DFT results

nadorite (PbSbO2Cl); MS0; formation energy: -1.34 eV/atom
Mo3W2S6Se4 in Cm, no. 8; MACE-MPA-0+D3(BJ) (machine-learned potential); lowest optical phonon at the zone centre (negative if imaginary): 57.43 cm⁻¹
Sr4Mg3Al in P4/mmm, neutral Sr vacancy (8-fold site), 32-atom cell; HSE12; density of states within about 0.4 eV of the Fermi level: 0.646 states/eV per atom
RbAu2PSe4 in I222, (010) surface, 12.0 Å film; r2SCAN+D3(BJ)-ATM; surface energy: 0.20 J/m2
NiPdSr2As4 in Pm, no. 6, Cu at the Pd position (CuPd), 1 of 4 replaced; SevenNet-0 (machine-learned potential); substitution energy: 0.75 eV
InCu8 in I4/mmm, no. 139, (100) surface plane, t_film = 7.8 Å; rev-vdW-DF2; work function: 4.71 eV
W2InLiO8 in C2/c, no. 15, neutral O vacancy defect (VO) (site 2 of 4), 48-atom supercell; DFT-HSE06 (remark: doubtful: the result may have an error that comes from the set-up or the analysis); mean outward shift of the defect site's first shell of neighbours: 0.128 Å
ZrSiO4 in I4_1/amd, no. 141, S at the O position (SO), 1 of 32 replaced; DFT-r2SCAN (remark: doubtful: the cell isn't fully relaxed); substitution energy: 5.37 eV
Ga7NAs6 in I-4m2, Al substituting for Ga (site 2 of 4), 1 in 14; TM (remark: doubtful: it includes the strain energy of another functional's geometry); substitution energy: -0.17 eV
Ca2SnO4 in Pbam, Pb substituting for Ca, 1 in 8; r2SCANh; theoretical widest gap near the Fermi level: 3.316 eV; theoretical gap between filled and empty levels: 3.316 eV [experiment: undoped Ca2SnO4 (Pbam): band gap 5.05 eV]
VSe2H in R3m, no. 160, free-standing 2D crystal, 2 ML; rVV10; ionization potential: 5.61 eV
GaIn3Te4 in Pmmm, no. 47, neutral Te self-interstitial (Te_i), 32-atom supercell; DFT-PBEsol; largest shift of a host atom: 0.745 Å
AgPtSr4 in P4/mmm, no. 123, Hg at the Ag position (HgAg), 1 of 4 replaced; DFT-r2SCAN; substitution energy: -0.53 eV
Ge5SSe3Te in R3m, no. 160, (11-20) surface plane, t_film = 5.9 Å; BLYP (remark: doubtful: it includes the strain energy of another functional's geometry); surface energy: 0.19 J/m2
MgSiO3 post-perovskite, In at the Si position (InSi), 1 of 12 replaced; r2SCAN+D3(BJ)-ATM; substitution energy: 6.74 eV
VMo3S6Se2 in Imm2, no. 44, As at the Se position (As_Se), 1 of 4 replaced; HSE06+D3(BJ); substitution energy: 1.75 eV
Ti2La3N6 in I4/mmm, no. 139; DFT-r2SCAN; lattice constant a: 3.957 Å; lattice constant c: 20.43 Å; density: 6.190 g/cm³; mean distance to the nearest neighbour: 2.112 Å; shortest distance between two atoms: 1.892 Å
IrFe2 in C2/m, no. 12, (001) surface plane, t_film = 17.5 Å; DFT-r2SCAN; density of states within about 0.2 eV of the Fermi level: 0.696 states/eV per atom; spin polarisation near the Fermi level: -31.53 %; largest spin moment on one atom: 3.238 μB
V3Te2 in I4/mmm, no. 139, free-standing 2D crystal, 2 ML; HSE06+D3(BJ); theoretical band gap: 0.00 eV
Zr4AsN2S in P-6m2, (11-20) surface, 5.1 Å film; DFT-r2SCAN; theoretical band gap: 0.00 eV
NbHf6C7 in R-3m, no. 166, neutral Hf vacancy defect (VHf) (site 3 of 3), 42-atom cell, chemical potentials of the pure elements; DFT-PBEsol; formation energy: 9.86 eV
Ga4CuPt2Ba in R-3m, no. 166, neutral Ba vacancy defect (VBa), 32-atom supercell; DFT-r2SCAN; mean outward shift of the defect site's first shell of neighbours: -0.181 Å; largest shift of a host atom: 0.351 Å
Al4P3As in Pmm2, no. 25, neutral Al vacancy defect (VAl) (next to 4 P), 32-atom cell, chemical potentials of the pure elements; rVV10 (remark: doubtful: it includes the strain energy of another functional's geometry); formation energy: 4.97 eV
NiZnGeO4 in Cmcm; MS2 (remark: not the ground state; doubtful: it includes the strain energy of another functional's geometry); formation energy: -1.54 eV/atom